Calculated properties

hydroxylated (101) face of α-cristobalite (SiO$_{2}$) bearing 4.9 Q³ silanols per nm², etch step (*O)Si(CH3)3 + HF(g) + H2O(g) → *OH + H2O(g) + SiF(CH3)3(g) (HF breaking the last Si-O back bond, with H2O as the proton's relay), cell area 1.63 nm² by HSE06-D3(BJ)//r²SCAN+rVV10 with a CCSD(T) cluster correction (remark: r2SCAN+rVV10 missed its lab check on barriers) → E$_{a}$ (from the adsorbed state) 1.79 eV, transition-state energy relative to the separated reactants 0.45 eV, E$_{a}$,rev (from adsorbed products) 1.57 eV
Si$_{0.5}$Ge$_{0.5}$(100) 2×1 with a single H bonded to each dimer atom, etch step (*Ge)2(*SiH)GeH + I(g) → (*Ge)2(*SiH)Ge• + HI(g) (I• taking H), 1.22 nm² supercell by RPBE//r²SCAN+rVV10 (remark: r2SCAN+rVV10 missed its lab check on barriers; a barrierless path may exist; a lower path may exist; no saddle was found; one random arrangement of the alloy; semilocal DFT tends to lower or remove radicals' barriers) → E$_{a}$ from the adsorbed state 0.07 eV
otherwise clean Ge(001)-2×1 at ε∥ = −1.5%, reaction SiH2Cl* → SiH2* + Cl* (decomposition of an adsorbed fragment; the group's Cl moves to a surface Ge atom that is three or more bonds from its site, and its Si atom bonds to a surface Ge atom that is two bonds from its site) at the two atoms of one dimer (Ge-SiH2Cl and Ge-Cl), 2.48 nm² supercell by r²SCAN+rVV10 (remark: this method missed its lab check on barriers; a state with two lone dangling bonds may have a lower, spin-polarized form; the reference surface relaxed to a lower form) → forward reaction barrier, E$_{a}$,fwd 1.17 eV, reverse barrier height E$_{b}$,rev 0.81 eV
hydrogen-passivated Si(100)-2×1 surface with one H bonded to each dimer Si atom, reaction Si-H* + SiH2(NHtBu)2 → Si-SiH2(NHtBu)* + tBuNH2 (ligand exchange on a hydrogen-ended surface), cell area 1.18 nm² by rev-vdW-DF2//r²SCAN+rVV10 (remark: not checked against measurements; a lower path may exist; crowded by its periodic images; the saddle may be that of another motion) → activation energy E$_{a}$ measured from the adsorbed state 1.18 eV, transition-state energy relative to the separated reactants 0.58 eV, barrier for the reverse step from an intermediate 0.80 eV, overall ΔE‡ including the desorption step (greatest rise from any state to any that follows it) 1.18 eV